Computed values

r2SCAN run on Ni in the Σ = 5 (210) symmetric tilt boundary of fcc Cu, tilt axis [001], substitutional at Cu site, 1.17 solute atoms/nm² (remark: the solute's site lies off the boundary plane) finished: shortest Ni–Cu interatomic distance = 2.39 Å, Bader charge qB of the Ni impurity = -0.08 e, GB expansion along the plane normal, referenced to the clean GB = -0.02 Å